Simulation summary

ScOCl in Pmmn, orthorhombic by r2SCAN+D3(BJ) (remark: doubtful) -> directional harmonic mean hole mass ⟨1/m_h*⟩⁻¹ 0.928 m_0
Ga6AlBAs8 in Pm, neutral As-on-Al antisite, 64-atom cell, from the pure elements by DFT-PBEsol (remark: doubtful) -> E_form 2.34 eV
CaRuCuSi2, (100) film, about 8 Å thick, with La for the outermost Ca by DFT-r2SCAN -> theoretical bandgap energy 0.00 eV
Mg5BeNiO8 in Immm by MACE-MPA-0+D3(BJ) (machine-learned potential) -> Voigt–Reuss–Hill shear modulus 84.00 GPa, Hill-averaged Young's modulus 210.7 GPa, ω_max(Γ) of the simulation cell 607.0 cm⁻¹, VRH Poisson's ratio 0.254, speed of sound (longitudinal, polycrystalline) 8.238 km s⁻¹, speed of sound (shear waves, polycrystal) 4.731 km s⁻¹